Simulation summary

monoclinic ordered GaTe0.5Se0.5 (#8) by PBE+D3(BJ) -> heat of formation -0.35 eV atom⁻¹